Calculated properties

Q: What does LAK on r²SCAN geometries give for an O atom (bonded to 1 In, 1 Ga and 1 Zn; 2.54 Å from the defect) at interstitial H (charge -1; as a hydroxyl; nearest metals Zn at 2.3 Å, Ga at 2.3 Å, In at 2.6 Å, In at 2.8 Å and In at 2.8 Å) in amorphous InGaZnO4 of low density (4.75 g/cm³) (remark: such values missed their lab check; a learned potential made the glass; it may ionize in a larger cell; metals trap two of the electrons, and in HSE06 such forms are almost never as stable as charge +1; includes a lasting rearrangement of the glass)?
A: The quadrupole coupling C_Q of ¹⁷O is 4.60 MHz.